Computed values

1. Al2CaC2 [P2/m, No. 10]: MACE-MPA-0 (machine-learned potential) bulk modulus B 104 GPa